Computed values

bare Si(100), with buckled dimers (p(2×2)) versus dried amorphous SiO2, with strained, exposed Si and 1.4 free OH per nm², initial uptake of Si2H6 with no inhibitor, precursor partial pressure 10 Pa by transition-state theory on HSE06-D3(BJ)//r²SCAN+rVV10 (no better than guessing on published processes) (remark: r2SCAN+rVV10 missed its lab check on sticking probabilities; first steps on ideal surfaces, not a film's selectivity; one patch of a glass that a learned potential made; the slab has a lower form; this approach missed its lab check on selectivity; uptake on dried SiO2 may be too low) → log10 of the uptake rate on bare Si over that on dried SiO2 (400 °C) 4.0